Simulation summary

With harmonic transition-state theory on optB88-vdW//rev-vdW-DF2, we obtain for SiH3Cl* dissociation to SiH3* + Cl* over Si-precovered, Si-terminated tetragonal WSi2(112) (14.5 adatoms/nm²) (cell cross-section 1.24 nm^2) (remark: the same calculation in rev-vdW-DF2 missed its lab check on clean surfaces' barriers; the surface itself rearranges; the layer rearranges into a lower form than its reference; an adsorbed state may be short-lived; the search may have missed a lower arrangement of the layer) a log10 of the forward rate constant in s⁻¹ (200 °C) of 5.6, a log10 of the forward rate constant in s⁻¹ (300 °C) of 6.6 and a log10 of the forward rate constant in s⁻¹ (400 °C) of 7.4.
Calculations on cyclo[CH(SiI3)CHCHCHCH] adsorbed on Si/Ti-terminated C54-TiSi2(131) (axes a < b < c) with RPBE//rev-vdW-DF2 (remark: the same calculation in rev-vdW-DF2 missed its lab check; some starts fell apart, so it may be short-lived) yield an adsorption energy (negative if bound) of -0.49 eV and a formation energy (against HI(g), SiH4(g), CH4(g) and H2(g)) of 4.38 eV.
With r2SCAN on HSE06 geometries, we obtain for Sr_Zr-C_O in baddeleyite (zirconium oxide) (charge +1, spin 1/2, on the O site with 3 Zr at a mean 2.09 Å, about C1 symmetry, nucleus: Zr with 6 O at 2.00 to 2.30 Å and 1 C at 2.43 Å, 2.43 Å from the atom with the most spin) (remark: this charge is never the stable one; the isotropic part lacks core polarization; in a test radical the isotropic part was over 25% off the all-electron value) an axial ⁹¹Zr hyperfine coupling b (A∥ = a + 2b) of -5.27 MHz.
Calculations on breakdown of CCCC already adsorbed on Al/Co-terminated CoAl(110) into CCC* and adsorbed C with harmonic transition-state theory on RPBE//rev-vdW-DF2 (remark: the program warned about an electronic state) yield a log10 of the backward rate constant in s⁻¹ (300 °C, per site at unit coverages) of -0.9.
Calculations on a C atom (in a molecule with no bond to the surface; bonded to 3 H and Si; one of 2 alike) of intact adsorbed SiMe2(OMe)2 on SiO2(101) (α-cristobalite, single SiOH: 4.9 nm⁻²) (adsorbate coverage of 0.61 per nm²) with r2SCAN on r2SCAN+rVV10 geometries yield a Bader charge of C (ground state) of -0.71 e, a Bader charge of C (with the core hole, counting its charge) of -1.41 e, an adsorbate's gain of Bader electrons with the core hole (which overstates the charge transfer) of 0.05 and a range of the initial-state C 1s shifts over the like atoms (highest less lowest) of 0.29 eV.
Calculations on an O atom (bonded to 2 Ga and 1 Zn at 1.83 to 1.89 Å) in amorphous Ga-Zn oxide (Ga:Zn = 1:2) (defect-free, quenched sample 3) with HSE06 on r2SCAN geometries (remark: such values missed their lab check; a learned potential made the glass) yield a quadrupole coupling C_Q of ¹⁷O of 6.14 MHz.
Calculations on regular Si-O bond near the a-HfO2/a-SiO2 interface (1.3 Å into the amorphous SiO2 from interface 1, total charge 0, reaction: among the atoms of Si-O + NH3, a step that breaks Hf-O, Hf-O, Si-O, Si-N and N-H and forms Si-N and O-H) with HSE06 (remark: one path at one site in one model; may include a change elsewhere in the stack; not checked against measurements) yield a reaction energy (final less initial state) of 0.41 eV.
Calculations on an N atom (bonded to 3 Si at 1.80 to 1.81 Å; 3.2 Å from the defect's centre; 1.0 Å into the 4H-SiC from the interface at the C face (000-1) of 4H-SiC) at interstitial H (charge -1; 0.2 Å into the amorphous SiO2 from the interface at the C face (000-1) of 4H-SiC) in a stack of SiO2/4H-SiC structure (polar faces) after nitridation with PBEsol ΔSCF on HSE06 geometries (remark: atoms' shifts narrowly missed their lab check; one small model of the interface; atoms move off their sites) yield a core-level N 1s binding energy (from the valence band maximum of 4H-SiC, calibrated to one measured line) of 396.57 eV.
With HISS, we obtain for a Ga dangling bond (backed by three N) with added O near the interface of Si3N4 on the polar faces of Al0.25Ga0.75N (0.6 Å into the Al0.25Ga0.75N from interface 1, the metal face, (0001), of Al0.25Ga0.75N against Si3N4) (remark: one site in one model; the site was built around H, so may be tight; a lower structure may be missing; the passivant also bonds to other atoms; not checked against measurements) a binding energy (positive if bound) relative to a free O atom (Fermi level at the VBM of Al0.25Ga0.75N) of 1.02 eV and a binding energy (positive if bound) relative to a free O atom (Fermi level at mid-gap of Al0.25Ga0.75N) of 5.62 eV.
With r2SCAN+rVV10, we obtain for the band of the skeletal bend at OH bonded to Ga and In (mixed with the skeletal bend at C bonded to three C and N; In-O stretch of OH bonded to Ga and In; one mode per cell) at the reacting site before the step O-SiH2(NHtBu)* + H2O → O-SiH2(OH)* + tBuNH2 (earlier: SiH2(NHtBu)2 binds at O-H and loses NHtBu as tBuNH2) on amorphous InGaZnO4 with 6.9 OH per nm² (1.2 nm² cell) (remark: such values missed their lab check in r2SCAN+rVV10; one small patch, and a learned potential made the glass; less sure, as it couples to atoms that were held) a harmonic wavenumber of 365 cm-1 and a harmonic wavenumber with D in place of H of 317 cm-1.
With TASK, we obtain for a •C≡Si3 center with Cl added close to the interface of Al2O3 with (0001)-oriented 4H-SiC (depth 1.1 Å in the 4H-SiC, Al2O3 on C-face (000-1), interface 2) (remark: one site in one model; shallow levels aren't counted; a lower structure may be missing; the passivant doesn't stay bonded at the defect; the defect moves or rebonds away from this site; its depth differs with its charge) a stable charge with the Fermi level at the VBM of 4H-SiC of -1 e and a stable charge with the Fermi level at the CBM of 4H-SiC of -2 e.
With PW6B95-D3(BJ)//ωB97X-D3(BJ), we obtain for Ta(CH3)2(NH2)Cl2 + NH3 → Ta(CH3)(NH2)2Cl2 + CH4 (gas-phase protonolysis) (remark: the same calculation in ωB97M-V missed its lab check on activation energies) an activation enthalpy at 298 K (from separated reactants, singlet path) of 53.4 kJ/mol.
With HSE06 on r2SCAN geometries, we obtain for an O atom (of a hydroxyl; neighbours In at 2.23 Å (which has 5 O), In at 2.23 Å (5 O), In at 2.27 Å (6 O); H at 0.988 Å; 0.99 Å from the defect) at interstitial H (charge +1; as a hydroxyl; nearest metals In at 2.6 Å, In at 2.8 Å, In at 2.9 Å, In at 2.9 Å and In at 3.1 Å) in amorphous In-Zn-O with In:Zn = 5:1 (remark: such values missed their lab check; a learned potential made the glass) a quadrupole coupling C_Q of ¹⁷O of -5.34 MHz and a field-gradient asymmetry η of 0.17.
Calculations on NiCl2 + HBr → NiBrCl + HCl (gas-phase protonolysis) with ωB97X-D3(BJ) yield an activation entropy at 298 K and 1 bar (from separated reactants, triplet path) of -115.4 J/(mol K) and a zero-point contribution to the activation enthalpy (from separated reactants, triplet path) of -3.1 kJ/mol.
With HSE06 on r2SCAN geometries, we obtain for a Ga atom (bonded to 6 O; 3.61 Å from the defect) at interstitial H (charge -1; as a hydroxyl; nearest metals Ga at 2.5 Å, Ga at 2.6 Å, In at 2.8 Å, Ga at 2.8 Å and Ga at 3.6 Å) in amorphous In-Ga-Zn oxide (In:Ga:Zn = 1:4:1) (remark: such values missed their lab check; a learned potential made the glass; metals trap two of the electrons, and in HSE06 such forms are almost never as stable as charge +1) a quadrupole coupling C_Q of ⁷¹Ga of -23.3 MHz.
With ωB97X-D3(BJ), we obtain for the MoH(O)2F + SiH4 → MoH2(O)2 + SiH3F TS (ligand exchange, gas phase) (along the singlet reaction coordinate) a Si-F distance (forming bond) of 1.84 Å and a Si-F Mayer bond order (forming bond) of 0.56.
Calculations on the gas-phase silylation CuI + Si2Cl6 → Cu(SiCl3) + SiCl3I with ωB97X-D3(BJ) yield a Cu-I distance (reacting bond in the first reactant) of 2.37 Å, a Cu-I Mayer bond order (reacting bond in the first reactant) of 1.04, a Hirshfeld charge on the Cu in the first reactant of 0.36 e, a Si-Si distance (reacting bond in the second reactant) of 2.31 Å, a Si-Si Mayer bond order (reacting bond in the second reactant) of 0.90 and a Hirshfeld charge on the Si at the reaction site in the second reactant of 0.24 e.
Calculations on the reaction C-C + HBr → C-Br + H-C of one molecule with one C-C bond in amorphous carbon hydrogenated to 36 at.% H (model composition C96H54) (one 1.55 Å C–C bond chosen for a low-energy product, attacked C bonded to 1 H and 2 C, leaving C bonded to 1 H and 3 C at 103°, 114° and 117° to the bond) with rev-vdW-DF2 on r2SCAN+rVV10 geometries (remark: the same calculation in r2SCAN+rVV10 missed its lab check on reaction energies; the glass is a bond-switching model; the molecule splits at another bond first) yield a reaction energy (from the free gas and the empty glass, negative if favourable) of 0.12 eV.
With HSE06, we obtain for W_Hf-Mg_Hf in monoclinic hafnium dioxide (P2_1/c) (charge -1, spin 1/2, about C1 symmetry, nucleus: Hf with 7 O at 2.04 to 2.24 Å, 3.48 Å from the atom with the most spin) (remark: hardly checked against measurements for such a metal; the isotropic part lacks core polarization) a principal ¹⁷⁷Hf hyperfine value (smallest in size) of 6.35 MHz, a principal ¹⁷⁷Hf hyperfine value (middle in size) of 6.83 MHz and a principal ¹⁷⁷Hf hyperfine value (largest in size) of 7.31 MHz.
With r²SCAN, we obtain for an extra Mn atom in organosilicate glass (SiCOH) with one methyl group to each Si (charge state q = 0, lowest-energy site per supercell, averaged over supercells) (remark: this method missed its lab check; the glass is a bond-switching model) a distance from Mn to its nearest atom of 1.69 Å.
Calculations on interstitial H near the interface of Si2N2O on Si(001) (4.5 Å into the amorphous Si2N2O from interface 2, bonded to 1 N at charge +1, bonded to 1 N at charge -1) with TASK (remark: one site in one model; shallow levels aren't counted; its depth differs with its charge) yield a stable charge across the gap of Si of 1 e.
With PBEsol on rescaled r2SCAN geometries, we obtain for brittle cleavage parallel to the (0001) crystallographic plane of zinc(II) oxide (P6_3mc) (wurtzite, cleaved between planes 1.98 Å apart, Zn-terminated on one face and O-terminated on the other) (remark: not checked against measurements) a peak traction (in rigid separation, estimated at r2SCAN's peak opening) of 27.3 GPa.
With HSE06 ΔSCF on r2SCAN geometries, we obtain for an O atom (neighbours Ga at 1.83 Å (which has 4 O), Zn at 2.02 Å (4 O), In at 2.09 Å (5 O); 2.58 Å from the defect) at an O vacancy (charge +2; the missing O was bonded to 2 In, 1 Ga and 1 Zn; nearest metals Zn at 2.2 Å, Ga at 2.3 Å, In at 2.5 Å, In at 2.5 Å and Ga at 3.2 Å) in amorphous InGaZnO_x (In/Ga/Zn molar ratio 4/1/1) (remark: not checked against measurements; a learned potential made the glass; includes a lasting rearrangement of the glass; without the cell's charged background, about 0.2 eV higher per unit of positive charge) a core-level O 1s binding-energy shift (relative to its element's mean in the defect-free film) of 0.41 eV.
With PBE0-D3(BJ)/SMD//B3LYP-D4, we obtain for the breaking of the W-O bond in a cluster model of WO3, WO2(OH)-OWO2OH, on reaction with H3PO4 in the aqueous phase (1 additional explicit water molecule(s), 1 M etchant, pathway starting with coordination of the new group to the metal) (remark: this method missed its lab check; the metal has fewer neighbors than in many solids, so may react far more easily than its film; the metal may hold too few waters; ωB97M-V's barriers on metals are below measured ones; forms with a further bridge, which can be much lower, were left out) a Gibbs energy barrier at 25 °C (largest rise from the reactants or any minimum reached first) of 35.5 kJ/mol and a log10 of the Eyring rate per bond in s⁻¹ (25 °C, 1 mol/L of etchant) of 6.6.
With r2SCAN with HSE06 band edges, we obtain for a Sr_Zr center in hafnium zirconate (P-1) (ordered compound, μi set to the pure elements) (remark: not checked against measurements) a formation energy with Fermi level in mid gap of 4.76 eV and a most stable charge with Fermi level in mid gap of -2 e.
With TASK on r2SCAN geometries, we obtain for cubic BN (F-43m) doped with Be on 1.56% of the B sites (1.3×10²¹ cm⁻³) (regularly spaced neutral dopants, constrained to the pristine r2SCAN cell, no SO coupling) (remark: the same calculation in HSE06 missed its lab check) a computed change in the band gap (undoped host with as many holes in jellium) of 0.029 eV, an optical effective mass (undoped host with as many holes in jellium) of 0.674 m_e and a unscreened plasma energy (undoped host with as many holes in jellium) of 1.65 eV.
Calculations on interstitial H in amorphous In-W-Zn-O with an In:W:Zn atomic ratio of 3:1:2 (155-atom model no. 5) with DD-PBE0 + transition-state theory with r2SCAN prefactors (remark: a learned potential made the glass; the activation energy is too high, to judge by measurements on In-Ga-Zn oxides) yield a log10 of the defect's diffusivity in cm²/s (at 100 °C, Fermi level at the conduction band minimum, with trapping at charge -1) of -38.2, a log10 of the defect's diffusivity in cm²/s (at 200 °C, Fermi level at the conduction band minimum, with trapping at charge -1) of -30.4, a log10 of the defect's diffusivity in cm²/s (at 300 °C, Fermi level at the conduction band minimum, with trapping at charge -1) of -25.3 and a log10 of the defect's diffusivity in cm²/s (at 400 °C, Fermi level at the conduction band minimum, with trapping at charge -1) of -21.7.
Calculations on B_i diffusion in fluorite calcium difluoride (path: the lowest for long-range travel, charge -1) with GGA-PBEsol (remark: a rival form or path lies close; the supercell may bias an open shell's anisotropy; not checked against measurements) yield a lowest principal value of the saddle's elastic dipole less the ground state's orientation average (positive if it expands the crystal) of -4.5 eV, a middle principal value of the saddle's elastic dipole less the ground state's orientation average (positive if it expands the crystal) of -2.4 eV and a highest principal value of the saddle's elastic dipole less the ground state's orientation average (positive if it expands the crystal) of 6.2 eV.
Calculations on B3-type GaN with cation-site occupancies of 8.33% Li and 16.7% Hf (0 GPa, Ga36Hf8Li4N48 quasirandom supercell, single configuration) with r2SCAN+rVV10 yield a volume per cation site of 23.88 Å³.
With r2SCAN+rVV10, we obtain for monolayer GaInTe3 in the α-In2Se3 structure with atomic sequence Te–Ga–Te–In–Te from bottom to top (polar AbBaC arrangement on the lattice of the polar form, which has its tetrahedrally coordinated metal below) (remark: not checked against measurements; the gap closes away from the polar form, so it's sensitive to the k-mesh) an energy relative to the polar form of 10.65 meV per 5-atom cell.
Calculations on an O vacancy (charge 0; 6.7 Å into the amorphous Al2O3 from the interface; nearest its centre are Al at 1.6 Å, Al at 1.6 Å and O at 2.4 Å) in a stack of Al2O3/Si(001) stack with PBEsol on HSE06 geometries (remark: atoms' shifts narrowly missed their lab check; one small model of the interface; includes a wider rearrangement of the stack) yield an initial-state Al 2p binding-energy shift caused by the defect (one atom 3.1 Å from the defect's centre) of 0.57 eV, an initial-state O 1s binding-energy shift caused by the defect (one atom 3.2 Å from the defect's centre, the lower in value of 2 sorts there) of -0.53 eV, an initial-state O 1s binding-energy shift caused by the defect (one atom 3.2 Å from the defect's centre, the higher in value of 2 sorts there) of 0.13 eV and an initial-state Al 2p binding-energy shift caused by the defect (one atom 3.3 Å from the defect's centre) of 0.13 eV.
With optB86b-vdW, we obtain for an antiparallel bilayer of GaSe-type AlS sliding from AbbA BaaB to AbbA CbbC stacking (site letters run upward through the stack, cations lowercase and anions uppercase) (remark: not checked against measurements) a lattice constant (fixed at the lone layer's) of 3.561 Å and a peak interlayer shear stress (out of AbbA BaaB stacking) of 265 MPa.